{"compound": "H2* + Cl* → HCl* + H* on Co(0001)", "method": "r²SCAN+rVV10//rev-vdW-DF2", "remark": "not checked against measurements", "ΔE_r (each adsorbed species calculated separately) [eV]": 1.16}
{"compound": "missing oxygen atom in amorphous In-Zn oxide with an In-to-Zn atomic ratio of 1:5", "system": "sample-averaged, E_F = CBM, ½O2 reference", "method": "HISS", "remark": "a learned potential made the glass; not checked against measurements", "ΔE_f(min) + ΔE_m(long-range) for charge state +2 [eV]": 4.21}
{"compound": "AlBr2* dissociation to AlBr* + Br* on the (110) face of the γ phase of TiAl, Al-terminated", "method": "rev-vdW-DF2", "remark": "this method missed its lab check", "E_TS − E_IS, with the adsorbed reactant as initial state [eV]": 0.29}
{"compound": "amorphous InGaZnO4", "system": "O atom (bonded to 2 In, 1 Ga and 1 Zn; 3.39 Å from the defect) (the higher in coupling of 2 such) at an O vacancy (charge 0; the missing O was bonded to 1 In, 1 Ga and 2 Zn; nearest metals In at 1.7 Å, Zn at 1.9 Å, Zn at 2.1 Å, Ga at 2.6 Å and In at 3.3 Å)", "method": "LAK on r²SCAN geometries", "remark": "such values missed their lab check; a learned potential made the glass", "¹⁷O C_Q [MHz]": 2.55}
{"compound": "amorphous indium gallium zinc oxide with an atomic ratio of In:Ga:Zn = 4:2:3", "system": "O atom (bonded to 1 In, 2 Ga and 1 Zn at 2.00 to 2.13 Å), defect-free, melt-quenched sample 4", "method": "r²SCAN with semicore states", "remark": "such values missed their lab check; a learned potential made the glass", "¹⁷O C_Q [MHz]": 1.11}
{"compound": "the gas-phase dissociative ionization e⁻ + MoCl3 → MoCl2 + Cl⁺ + 2 e⁻", "method": "CCSD(T)//ωB97X-D3(BJ)", "remark": "not checked against measurements", "thermochemical reaction threshold ΔE(0 K) [eV]": 16.83}
{"compound": "AlH2(N(CH3)3) adsorbed on Cu(111)", "method": "rev-vdW-DF2", "remark": "some starts fell apart, so it may be short-lived", "shortest Al-Cu distance (adsorbate Al, surface Cu) [Å]": 2.47, "shortest H-Cu distance (adsorbate H, surface Cu) [Å]": 1.67, "adsorbate Al–N bond length [Å]": 2.09, "maximum C–N bond distance in the adsorbate [Å]": 1.49, "maximum Al–H bond distance in the adsorbate [Å]": 1.76}
{"compound": "gaseous Co(O2CH)2", "system": "name: bis(formato)cobalt", "method": "ωB97M-V without VV10//ωB97X-D3(BJ)", "remark": "not checked against measurements", "electronic contribution to the mean static polarizability [Å^3]": 8.42}
{"compound": "Si(001)-(2×1) with SB steps lacking rebonded edge atoms and H passivation away from the reaction site", "system": "reaction Si3H8(g) → Si2H5* + SiH3* (dissociative adsorption) at two neighbouring atoms of a step's edge (bare Si and bare Si), surface cell area 4.73 nm²", "method": "transition-state theory on HSE06-D3(BJ)//r²SCAN+rVV10", "remark": "r2SCAN+rVV10 missed its lab check on barriers; a spin crossing wasn't calculated", "decadic logarithm of the rate per available site in 1/s, from the gas phase over the barrier, at 1 Torr and 400 °C": 0.9, "decadic logarithm of the rate per available site in 1/s, from the gas phase over the barrier, at 1 Torr and 600 °C": 0.8, "decadic logarithm of the rate per available site in 1/s, from the gas phase over the barrier, at 1 Torr and 800 °C": 0.8, "decadic logarithm of the rate per available site in 1/s, from the gas phase over the barrier, at 1 Torr and 1000 °C": 0.9, "log10[k(400 °C)/s⁻¹], starting from the adsorbed state": 7.3, "log10[k(600 °C)/s⁻¹], starting from the adsorbed state": 8.4}
{"compound": "TiN", "space_group": "Fm-3m, #225", "system": "type A step edge (close-packed, square-microfaceted) on the nitrogen-terminated (111) face, unreconstructed single-layer step, vicinal (112) surface, terrace width 6.9 Å, most stable edge termination in PBEsol at mid-range chemical potentials, lowest-coordinated atom 3-fold N, deficit of 0.33 N atoms per period relative to bulk plus terraces", "method": "LDA on rescaled PBEsol geometries", "remark": "the same calculation in r2SCAN+rVV10 missed its lab check; the unreconstructed terrace may be unstable against steps", "step energy per repeat unit at the midpoint of the pure-element chemical potential limits [meV]": -852, "formation energy per unit length of step edge (chemical potentials centered between the pure-element bounds) [meV/Å]": -288.1, "titanium-rich step-edge formation energy per repeat (μ_Ti at its pure-element value) [meV]": -1578, "nitrogen-rich step-edge formation energy per repeat (μ_N at its pure-element value) [meV]": -126}
{"compound": "gaseous GeH3(NEt2)", "system": "name: (diethylamino)germane", "method": "ωB97M-V without VV10//ωB97X-D3(BJ)", "μ [D]": 0.66}
{"compound": "dissociative electron ionisation of isolated Re(NH2) (products: Re⁺, NH2, 2 e⁻)", "method": "r²SCAN-D4//ωB97X-D3(BJ)", "remark": "not checked against measurements", "thermochemical reaction threshold ΔE(0 K) [eV]": 10.20}